Calculated properties

Within SCAN, tetragonal GeScBiTe4 [I-4m2, #119] (remark: doubtful: it includes the strain energy of another functional's geometry) is found to have a mixing energy relative to GeSc2Te4 and GeBi2Te4 in the I-4m2 structure of 10.11 meV/atom.